DFT results

Q: What does HSE06 give for KLiTa2O6 (Fm-3m, No. 225) (remark: doubtful: it includes the strain energy of another functional's geometry)?
A: The energy of mixing from KTaO3 and LiTaO3 in the Pm-3m structure is 4.154 meV/atom.